First-principles data

crystal & case & method & remark & ¹⁷O quadrupolar coupling constant C_Q [MHz] \\
\hline
amorphous 1:4:1 indium-gallium-zinc oxide & O atom (bonded to 1 In, 1 Ga and 1 Zn; 2.74 Å from the defect) at an O vacancy (charge +2; the missing O was bonded to 1 In and 2 Ga; nearest metals Ga at 2.6 Å, In at 2.7 Å, Ga at 3.1 Å, Ga at 3.3 Å and Zn at 3.4 Å) & LAK on r2SCAN geometries & such values missed their lab check; a learned potential made the glass; includes a lasting rearrangement of the glass; the sign means little, as η is near 1 & -4.21 \\